First-principles data

PBEsol+DMFT run on TaTi2Ge3 [Pmmm] finished: largest paramagnetic-state d-shell local moment at long times = 0.188 Bohr magnetons, max. d-shell μ_inst = 1.611 Bohr magnetons, quasiparticle mass enhancement factor m*/mb = 1.124
PBEsol+DMFT run on InVSbF6 [P3], biaxially strained by -1% in the (0001) plane finished: largest paramagnetic-state d-shell local moment at long times = 2.971 Bohr magnetons, max. d-shell μ_inst = 3.005 Bohr magnetons
PBEsol+DMFT run on NiMnBaSbAs [C2221] finished: largest paramagnetic-state d-shell local moment at long times = 3.130 Bohr magnetons, max. d-shell μ_inst = 3.369 Bohr magnetons
PBEsol+DMFT run on AlRh3 [Pm-3m] finished: largest paramagnetic-state d-shell local moment at long times = 0.096 Bohr magnetons, max. d-shell μ_inst = 1.234 Bohr magnetons, quasiparticle mass enhancement factor m*/mb = 1.181
PBEsol+DMFT run on TaNi6Sb [Cmmm], constrained to the Ni6BiSb lattice finished: largest paramagnetic-state d-shell local moment at long times = 0.085 Bohr magnetons, max. d-shell μ_inst = 1.008 Bohr magnetons, quasiparticle mass enhancement factor m*/mb = 1.360
PBEsol+DMFT run on NiSc [Pm-3m] finished: largest paramagnetic-state d-shell local moment at long times = 0.000 Bohr magnetons, max. d-shell μ_inst = 0.714 Bohr magnetons, quasiparticle mass enhancement factor m*/mb = 1.013
PBEsol+DMFT run on MgNi3B [Pm-3m] finished: largest paramagnetic-state d-shell local moment at long times = 0.082 Bohr magnetons, max. d-shell μ_inst = 0.976 Bohr magnetons, quasiparticle mass enhancement factor m*/mb = 1.311
PBEsol+DMFT run on Mo3S5Se [R3] finished: largest paramagnetic-state d-shell local moment at long times = 0.032 Bohr magnetons, max. d-shell μ_inst = 1.728 Bohr magnetons
PBEsol+DMFT run on MoTiGe2Si2 [Amm2] finished: largest paramagnetic-state d-shell local moment at long times = 0.121 Bohr magnetons, max. d-shell μ_inst = 1.732 Bohr magnetons, quasiparticle mass enhancement factor m*/mb = 1.102
PBEsol+DMFT run on AlNi5 [Cmmm], [001] axis strained uniaxially by -4.5% finished: largest paramagnetic-state d-shell local moment at long times = 0.205 Bohr magnetons, max. d-shell μ_inst = 1.026 Bohr magnetons, quasiparticle mass enhancement factor m*/mb = 1.820
PBEsol+DMFT run on Au3Ni2Ti3 [P-62m] finished: largest paramagnetic-state d-shell local moment at long times = 0.213 Bohr magnetons, max. d-shell μ_inst = 1.648 Bohr magnetons, quasiparticle mass enhancement factor m*/mb = 1.226
PBEsol+DMFT run on B2 MnZn [Pm-3m], constrained to the TaMn lattice finished: largest paramagnetic-state d-shell local moment at long times = 3.241 Bohr magnetons, max. d-shell μ_inst = 3.422 Bohr magnetons
PBEsol+DMFT run on Co2RuScC [P4/mmm], biaxially strained by -2% in the (001) plane finished: largest paramagnetic-state d-shell local moment at long times = 0.324 Bohr magnetons, max. d-shell μ_inst = 1.482 Bohr magnetons, quasiparticle mass enhancement factor m*/mb = 1.671
PBEsol+DMFT run on PdTeI2 [P21/m] finished: largest paramagnetic-state d-shell local moment at long times = 0.000 Bohr magnetons, max. d-shell μ_inst = 0.713 Bohr magnetons, quasiparticle mass enhancement factor m*/mb = 1.012
PBEsol+DMFT run on RhAg [Pm-3m] finished: largest paramagnetic-state d-shell local moment at long times = 0.410 Bohr magnetons, max. d-shell μ_inst = 1.279 Bohr magnetons, quasiparticle mass enhancement factor m*/mb = 1.475
PBEsol+DMFT run on CuRh [R-3m] finished: largest paramagnetic-state d-shell local moment at long times = 0.186 Bohr magnetons, max. d-shell μ_inst = 1.252 Bohr magnetons, quasiparticle mass enhancement factor m*/mb = 1.232
PBEsol+DMFT run on Ti3Te [P63/mmc] finished: largest paramagnetic-state d-shell local moment at long times = 0.322 Bohr magnetons, max. d-shell μ_inst = 1.689 Bohr magnetons, quasiparticle mass enhancement factor m*/mb = 1.333
PBEsol+DMFT run on TiW4Ta3 [Pmm2] finished: largest paramagnetic-state d-shell local moment at long times = 0.121 Bohr magnetons, max. d-shell μ_inst = 1.586 Bohr magnetons, quasiparticle mass enhancement factor m*/mb = 1.024
PBEsol+DMFT run on HgPtTi [P4/nmm], [100], [001] shear strain component = +3.6% finished: largest paramagnetic-state d-shell local moment at long times = 0.231 Bohr magnetons, max. d-shell μ_inst = 1.626 Bohr magnetons, quasiparticle mass enhancement factor m*/mb = 1.186
PBEsol+DMFT run on ScSbMn2O6 [R3] (remark: not the ground state) finished: largest paramagnetic-state d-shell local moment at long times = 4.851 Bohr magnetons, max. d-shell μ_inst = 4.866 Bohr magnetons
PBEsol+DMFT run on Pt2FeHf [P4/mmm] finished: largest paramagnetic-state d-shell local moment at long times = 1.891 Bohr magnetons, max. d-shell μ_inst = 2.361 Bohr magnetons
PBEsol+DMFT run on FeMnB2 [Amm2], biaxially strained by +3% in the (001) plane finished: largest paramagnetic-state d-shell local moment at long times = 1.714 Bohr magnetons, max. d-shell μ_inst = 2.481 Bohr magnetons
PBEsol+DMFT run on CuO [F-43m], [110] axis strained uniaxially by -2.4% finished: largest paramagnetic-state d-shell local moment at long times = 0.934 Bohr magnetons, max. d-shell μ_inst = 0.972 Bohr magnetons
PBEsol+DMFT run on NbGa [Cmcm], -1.5% biaxial strain in the (010) plane finished: largest paramagnetic-state d-shell local moment at long times = 0.048 Bohr magnetons, max. d-shell μ_inst = 1.730 Bohr magnetons, quasiparticle mass enhancement factor m*/mb = 1.108